DFT results

[RPBE] PtAl2 in Fm-3m, fluorite-type structure, in tension along [100], other stresses relaxed: tensile Cauchy stress σ at a strain of 1% = 0.81 GPa, tensile Cauchy stress σ at a strain of 2.5% = 1.94 GPa, tensile Cauchy stress σ at a strain of 5% = 3.69 GPa, tensile Cauchy stress σ at a strain of 7.5% = 5.35 GPa
[r2SCAN meta-GGA] Si in Fd-3m, ordered alloy with B on 1 of 8 Si sites, neutral Si7B cell of symmetry P-43m, in tension along [111], other stresses relaxed: tensile Cauchy stress σ at a strain of 1% = 1.54 GPa, tensile Cauchy stress σ at a strain of 2.5% = 3.90 GPa, tensile Cauchy stress σ at a strain of 5% = 7.37 GPa, tensile Cauchy stress σ at a strain of 7.5% = 11.7 GPa, tensile Cauchy stress σ at a strain of 10% = 15.6 GPa, tensile Cauchy stress σ at a strain of 12.5% = 19.1 GPa
[DFT (PBEsol)] tetragonal In in I4/mmm, body-centred tetragonal structure, in tension along [110], other stresses relaxed (remark: in r2SCAN the structure is unstable, or nearly so, even before it's strained; so low a stress is rough, and there may be a later peak): tensile Cauchy stress σ at a strain of 2.3% = 0.11 GPa, tensile Cauchy stress σ at a strain of 2.5% = 0.09 GPa, tensile Cauchy stress σ at a strain of 5% = -0.11 GPa
[DFT (PBEsol)] Al in Fm-3m, under a constant hydrostatic pressure of 4 GPa, in tension along [100], other stresses relaxed, stress and strain counted from the hydrostatic state: tensile Cauchy stress σ at a strain of 15% = 11.2 GPa, tensile Cauchy stress σ at a strain of 17.5% = 12.4 GPa